DFT results

Q: What does r2SCAN+rVV10 give for the reaction Sc-O + H2O → Sc-OH + H-O of one molecule with one Sc-O bond in Sc2O3 (amorphous) (one representative scissile bond (2.14 Å), attacked Sc centre bound to 6 O, leaving-group O bound to 4 Sc at 97°, 98° and 118° to the scissile bond) (remark: barely checked against measurements; a learned potential made the glass; other bonds change too; probably about 0.2 eV too low, to judge by coupled cluster on molecules; the search is unsure in glasses with a metal; the attacked bond doesn't fully break)?
A: The transition state energy ETS (referenced to the free gas and pristine glass) is 1.58 eV and the energy barrier relative to the most stable pre-reaction complex at the bond is 0.19 eV.

Task: estimate the rev-vdW-DF2//r2SCAN+rVV10 result for Mo(CO)6 adsorbed on a full inhibitor layer of CF3COOH (bound by CF3COOH + OH* → C2O2F3* + H2O; 3.6 per nm²), less one molecule per cell, on a-Al2O3 with a surface OH coverage of 7.2 per nm² (1.11 nm² supercell) (remark: not checked against measurements; one patch of a glass that a learned potential made; the slab has a lower form).
Answer: adsorption energy for molecular (undissociated) adsorption, negative if favorable -0.78 eV

Q: What does r2SCAN+rVV10 on rev-vdW-DF2 geometries give for an ordered monolayer of the phosphonic acid C18H39O3P (R-PO(OH)2 → RPO3H* + H*, R = octadecyl, H* on a surface anion) on bare anatase TiO2(101) (3.45 molecules per nm², 2 per cell) (remark: this kind of calculation missed its lab check; such changes were mostly too negative)?
A: The vacuum level shift ΔE_vac on coating, excluding band bending is -1.28 eV.

Task: estimate the r²SCAN result for a Ga atom (neighbours O at 1.83, 1.83, 1.84 and 1.87 Å; nearest metal Ga at 3.00 Å; 4.42 Å from the defect) at an O vacancy (charge +1; the missing O was bonded to 1 In and 2 Ga; nearest metals In at 1.2 Å, Ga at 2.6 Å, Ga at 3.1 Å, Ga at 3.3 Å and Zn at 3.4 Å) in amorphous phase of In-Ga-Zn-O with 1:4:1 cation stoichiometry (remark: not checked against measurements; a learned potential made the glass; this method's Ga and In couplings were 30 to 70% too small in two measured radicals; the isotropic part lacks core polarization; this form is never the stable one in HSE06).
Answer: a_iso for ⁶⁹Ga 29.1 MHz, principal value of A(⁶⁹Ga) with the smallest magnitude 27.9 MHz, ⁶⁹Ga hyperfine coupling Ayy (intermediate-magnitude principal value) 28.2 MHz and ⁶⁹Ga hyperfine coupling Azz (largest-magnitude principal value) 31.1 MHz

Q: What does r2SCAN ΔSCF on HSE06 geometries give for the mean line of the regular Si atoms inside the 4H-SiC in a stack of nitrided SiO2 film on a 4H-SiC(11-20) substrate (remark: one small model of the interface)?
A: The Si 2p core-level binding energy referenced to the VBM of 4H-SiC and calibrated against one experimental peak is 99.61 eV.

Task: estimate the rev-vdW-DF2 result for atomic Al adsorbed on Al/Ni-terminated NiAl(110).
Answer: minimum bond length from adsorbed-species aluminum to surface nickel 2.38 Å and d_min(Al_ads-Al_surf) 2.82 Å

Task: estimate the HISS result for an O vacancy near the interface of orthorhombic Hf0.5Zr0.5O2(100) on amorphous SiO2 (distance from interface 1 into o-Hf0.5Zr0.5O2: 0.7 Å, site bonded to 1 hafnium and 1 zirconium atoms) (remark: one site in one model; the same calculation in HSE06 missed its lab check).
Answer: (+2/+1) charge transition level above the VBM of orthorhombic Hf0.5Zr0.5O2 5.05 eV and (+1/0) charge transition level above the VBM of orthorhombic Hf0.5Zr0.5O2 5.59 eV

Q: What does r2SCAN+rVV10//rev-vdW-DF2 give for the decomposition of chemisorbed or physisorbed NH2 to surface-bound NH and H on Al/Rh-terminated RhAl(110) (remark: the same calculation in rev-vdW-DF2 missed its lab check)?
A: The intrinsic activation energy of the surface step, from the adsorbed reactant is 0.99 eV.

Q: What does transition-state theory on optB88-vdW//r2SCAN+rVV10 give for the reaction Hf(OtBu)4 → Hf(OtBu)3* + OtBu* (Hf(OtBu)4 = tetrakis(tert-butoxo)hafnium) at a full inhibitor layer of 3-hexyne (bound by hexyne → C6H9* + ½ H2; 3.2 per nm²), less one molecule per cell, on bare Ru(0001) surface (supercell area 1.57 nm², p_gas = 10 Pa) (remark: not checked against measurements; from a constrained structure, not a true saddle; the inhibitors move aside, over an unknown barrier; with estimated vibrations)?
A: The decadic logarithm of the rate coefficient in s⁻¹ for reaction out of the adsorbed state at 250 °C is -19.0.

Q: What does scalar-relativistic r2SCAN give for an isolated Al⁰–Bi⁰ atom pair (lowest-energy spin-unrestricted solution found)?
A: The expectation value of the total spin-squared operator S² at r = 0.25 Å is 2.01, the expectation value of the total spin-squared operator S² at r = 0.3 Å is 2.00, the expectation value of the total spin-squared operator S² at r = 0.35 Å is 2.00, the expectation value of the total spin-squared operator S² at r = 0.4 Å is 2.00, the expectation value of the total spin-squared operator S² at r = 0.45 Å is 2.00 and the expectation value of the total spin-squared operator S² at r = 0.5 Å is 2.01.

Task: estimate the CCSD(T)//ωB97X-D3(BJ) result for electron-impact cracking of ZrHCl2 gas to ZrCl2⁺ + H + 2e⁻ (remark: not checked against measurements).
Answer: thermochemical threshold at 0 K 10.37 eV

Q: What does RPBE//rev-vdW-DF2 give for CHCO/Rh(211) (remark: the same calculation in rev-vdW-DF2 missed its lab check)?
A: The E_f [CH4(g)/H2O(g)/H2(g) reference] is 3.04 eV.

Q: What does B2GP-PLYP-D3(BJ)//ωB97X-D3(BJ) give for the gas-phase dissociative electron attachment e⁻ + Mo(EtCp)(CO)2 → Mo(CO)2⁻ + EtCp (remark: not checked against measurements)?
A: The thermochemical threshold at 0 K is 3.31 eV.

Q: What does RPBE//rev-vdW-DF2 give for RhF3 on Si-terminated MnP-type RhSi(011), axes b < a < c (remark: the same calculation in rev-vdW-DF2 missed its lab check)?
A: The adsorption energy ΔE_ads (exothermic negative) is -4.27 eV and the E_f [reference phases: Rh(s), HF(g), H2(g)] is -0.04 eV.

Q: What does PBEsol ΔSCF on r2SCAN+rVV10 geometries give for an F atom (bonded to Si) of intact adsorbed SiF4 on bare amorphous InGaZnO4 (coverage 0.86 per nm²) (remark: not checked against measurements; one small patch, and a learned potential made the glass)?
A: The F 1s core-level shift with respect to Si-bound F in gaseous SiF4 is -3.64 eV.

Task: estimate the r2SCAN + Boltzmann transport with a constant mean free path result for TaH2 in Fm-3m (r2SCAN structure) (remark: this method missed its lab check).
Answer: ordinary low-field Hall coefficient RH at 295 K (negative for electrons) -1.71 ×10⁻¹⁰ m³/C

Q: What does PBEsol + non-self-consistent spin-orbit coupling on rescaled r2SCAN geometries give for a free-standing 0.67 nm thick (111) film of Ir in Fm-3m (3 atomic layers, with 7.8 O atoms/nm² adsorbed in an ordered layer on the top face, 300 K, current along [1-21]) (remark: not checked against measurements; functionals differ widely on its moments)?
A: The ballistic conductance per unit width is 12.4 G₀/nm, the area-specific ballistic conductance G_bal/A is 1.45 ×10¹⁵ S/m², the bulk-normalized ballistic conductance per area is 0.756, the ratio of electrical conductivity to that of the bulk for a common constant relaxation time is 0.414 and the ballistic conductance ratio G/G_clean (same crystallographic direction) is 0.734.

Task: estimate the r²SCAN result for cubic MgO (magnesium oxide) in Fm-3m (shear plane (111), shear direction [1-10], remaining stresses zero) (remark: past the first instability in r2SCAN).
Answer: minimum Mg–O distance at maximum stress among atoms that are neighbors in the unstrained crystal 1.96 Å and maximum Mg–O bond length at peak stress (bonds as defined in the unstrained crystal) 2.46 Å

Q: What does harmonic transition-state theory on r2SCAN+rVV10//rev-vdW-DF2 give for the reaction MoCp(CO)* → Mo(CO)* + (Cp)* on Mo(110) (remark: the same calculation in rev-vdW-DF2 missed its lab check on barriers; close to its periodic image, so may depend on the cell's size)?
A: The log₁₀ of the forward rate constant kf (s⁻¹) at 200 °C is 1.5, the log₁₀ of the forward rate constant kf (s⁻¹) at 300 °C is 3.4 and the log₁₀ of the forward rate constant kf (s⁻¹) at 400 °C is 4.8.

Q: What does r2SCAN+rVV10 give for In-substituted wurtzite Al0.75Sc0.25N (4.17% cation-site substitution) (0 GPa, Al34Sc12In2N48 quasirandom supercell, single configuration)?
A: The mean BEC of N perpendicular to c is -2.71 e and the average cc component of the Born effective charge tensor of N is -2.86 e.

Task: estimate the PBE0-D3(BJ)//ωB97X-D3(BJ) result for gaseous Mo(CH3O)Cl3 (remark: the singlet is spin-contaminated, so the true gap may be twice this).
Answer: singlet–triplet splitting E(S) − E(T) 34.8 kJ/mol

Task: estimate the LAK on r2SCAN geometries result for an H atom (neighbours Zn at 1.63 Å (which has 3 O), Zn at 1.82 Å (4 O); nearest O at 2.62 and 2.63 Å) at interstitial H (charge -1; as H on metal; nearest metals Zn at 1.6 Å, Zn at 1.8 Å, In at 2.6 Å, In at 2.8 Å and Zn at 3.2 Å) in amorphous In-Zn-O with In:Zn = 1:1 (remark: such values missed their lab check, which had only other elements; a learned potential made the glass; usually not the lowest form at this charge; includes a lasting rearrangement of the glass).
Answer: ²H quadrupole coupling constant C_Q 0.048 MHz and electric-field-gradient (EFG) asymmetry η 0.62

Task: estimate the PBE0-D3(BJ) result for the gas-phase reaction SiMe3(OtBu) → SiMe3(OH) + Me2C=CH2 (remark: not checked against measurements).
Answer: Δ‡H at 298 K (one step) 231.3 kJ/mol and activation entropy ΔS‡ at T = 298 K and p = 1 bar for a single step 16 J/(mol K)

Q: What does rev-vdW-DF2//r2SCAN+rVV10 give for H2O adsorbed on a full inhibitor layer of acetylacetone (enol) (bound by Hacac + OH* → C5H7O2* + H2O; 2.8 per nm²) on wurtzite CoO(0001) with 5.7 bridging OH per nm² (a model of cobalt's native oxide) (1.40 nm² cell) (remark: r2SCAN+rVV10 missed its lab check on layers' densities and losses; includes a rearrangement of the surface; this method nearly closes the oxide's gap)?
A: The adsorption energy for molecular (undissociated) adsorption, negative if favorable is -1.07 eV.